When the reaction 1/2 Cl2(g) → Cl(surface) on bare GaN(101̄0) following chlorine adsorption, 12.2 × 10¹⁴ cm⁻² Cl added (A = 0.99 nm² per surface cell) is calculated with r2SCAN+rVV10 (remark: not checked against measurements; a rebuilt layer, which a real surface needn't reach), the integral reaction energy at this coverage, averaged from zero coverage is -1.49 eV and the mean ΔE_rxn from 8.1 nm⁻² up to this coverage is -1.11 eV.
We ran RPBE//r2SCAN+rVV10 on the reaction OH(surface) + HF(g) → F(surface) + H2O(g) on half-OH, half-H terminated Ge(100)-(2×1) surface (one of each per dimer, every OH on the same side of the row) with F in place of 2.3 OH per nm² (A = 1.28 nm² per surface cell) (remark: r2SCAN+rVV10 missed its lab check on metals) and found that its integral reaction energy at this coverage, averaged from zero coverage is -0.31 eV and its mean ΔE_rxn from 1.6 nm⁻² up to this coverage is -0.29 eV.
When the reaction O(g) → O(surface) on O-adsorbed Au(111) (θ = 27.5 O/nm², initially adsorbate-free surface) (A = 0.87 nm² per surface cell) is calculated with RPBE//r2SCAN+rVV10 (remark: r2SCAN+rVV10 missed its lab check; a rebuilt layer, which a real surface needn't reach), the integral reaction energy at this coverage, averaged from zero coverage is -2.63 eV.
When the reaction H(g) → H(surface) on initially bare β-Si₃N₄(101̄0) surface at an adsorbed H coverage of 9.1 nm⁻² (A = 1.32 nm² per surface cell) is calculated with rev-vdW-DF2//r2SCAN+rVV10 (remark: not checked against measurements; a rebuilt layer, which a real surface needn't reach), the integral reaction energy at this coverage, averaged from zero coverage is -3.89 eV.